- K3NaGa4O8 (potassium sodium gallium oxide) in Pca21, temperature: 300: r2SCAN share of the heat-carrying phonons' scattering that is by four-phonon collisions at 300 K by the Boltzmann equation in r2SCAN 25.1 %, free path beyond which half of the heat is carried at 300 K by the Boltzmann equation in r2SCAN 5.5 nm
- Be3 Cl8 Ge4 Mg1 S8 in Cc, temperature: 300: r2SCAN share of the heat-carrying phonons' scattering that is by four-phonon collisions at 300 K by the Boltzmann equation in r2SCAN 17.0 %, free path beyond which half of the heat is carried at 300 K by the Boltzmann equation in r2SCAN 20.6 nm